[rev-vdW-DF2] trigonal tellurium, I_{Te}, 11.1% I: computed highest occupied to lowest unoccupied eigenvalue gap = 0.000 eV
[PBE+D3] Bi4Se2S3Te (space group Cm, no. 8): mh* (harmonic average over directions) = 0.337 mₑ, alloy formation enthalpy from the C2/m parent compounds Bi4Se5Te and Bi4S5Te = -0.973 meV per atom